Calculated properties

BiGaO3 (bismuth gallium oxide) (No. 14) by r2SCAN => Ga NQCC (absolute value) 32.7 MHz, highest Ga NQR frequency 16.6 MHz
C8H21Cl2NOPdS2 (No. 2) by r²SCAN+rVV10 => O NQCC (absolute value) 8.87 MHz, highest O NQR frequency 2.43 MHz
KLiInF5 (potassium lithium indium fluoride) (No. 15) by r2SCAN => Li NQCC (absolute value) 0.031 MHz, highest Li NQR frequency 0.016 MHz, electric field gradient (EFG) Vzz at indium nuclei 5.69 ×10²¹ V/m², EFG asymmetry parameter η at the In site 0.37, In NQCC (absolute value) 106 MHz, highest In NQR frequency 17.5 MHz
ScMgHfFe (P4mm) by r2SCAN => Mg NQCC (absolute value) 1.55 MHz, highest Mg NQR frequency 0.464 MHz, electric field gradient (EFG) Vzz at hafnium nuclei 15.5 ×10²¹ V/m², EFG asymmetry parameter η at the Hf site 0.00, Hf NQCC (absolute value) 1260 MHz, highest Hf NQR frequency 270 MHz
ordered Mg0.5Zn0.5Pt (No. 65) by r2SCAN => Zn NQCC (absolute value) 7.08 MHz, highest Zn NQR frequency 2.05 MHz
C13H10BrNO2 (No. 2) by r²SCAN+rVV10 => Br NQCC (absolute value) 551 MHz, highest Br NQR frequency 275 MHz
Sr2IrCuN (strontium iridium copper nitride) (No. 123) by r2SCAN => Cu NQCC (absolute value) 4.70 MHz, highest Cu NQR frequency 2.35 MHz, electric field gradient (EFG) Vzz at nitrogen nuclei -3.99 ×10²¹ V/m², EFG asymmetry parameter η at the N site 0.00, N NQCC (absolute value) 1.97 MHz, highest N NQR frequency 1.48 MHz
CaGa2Cl8 (calcium gallium chloride) (No. 15) by r²SCAN+rVV10 => Ga NQCC (absolute value) 5.69 MHz, highest Ga NQR frequency 3.07 MHz
YRh2Ge2 (yttrium rhodium germanide) (No. 139) by r2SCAN => Ge NQCC (absolute value) 18.0 MHz, highest Ge NQR frequency 3.00 MHz
Sc3MgCo (P21/m) by r2SCAN => Co NQCC (absolute value) 53.0 MHz, highest Co NQR frequency 11.0 MHz
CaLaGa3 intermetallic (No. 63) by r2SCAN => La NQCC (absolute value) 15.0 MHz, highest La NQR frequency 3.21 MHz
MgZnBi (C2/m) by r²SCAN+rVV10 => Zn NQCC (absolute value) 26.0 MHz, highest Zn NQR frequency 7.67 MHz, electric field gradient (EFG) Vzz at bismuth nuclei 20.4 ×10²¹ V/m², EFG asymmetry parameter η at the Bi site 0.33, Bi NQCC (absolute value) 208 MHz, highest Bi NQR frequency 34.4 MHz